First-principles data

Within DFT (PBEsol), orthorhombic LaTlS2 in No. 74 is found to have an incompressibility of 52 GPa.
Within r2SCAN meta-GGA, NbIrSi in Pnma is found to have an incompressibility of 262 GPa.
Ru8GaGe2 in Immm was studied in DFT (PBEsol), where its incompressibility equals 264 GPa.
Within MACE-MPA-0 (machine-learned potential), cubic Sm3InO in No. 221 is found to have an incompressibility of 78 GPa.
NiTlS in C2/m was studied in DFT (PBEsol), where its incompressibility equals 39 GPa.
rhombohedral stannic selenide in No. 166 was studied in rev-vdW-DF2, where its incompressibility equals 28 GPa.
Within r2SCAN meta-GGA, cubic V7Ir in No. 229 is found to have an incompressibility of 225 GPa.
Within DFT (PBEsol), orthorhombic Al5Sb3Se3 in No. 25 is found to have an incompressibility of 35 GPa.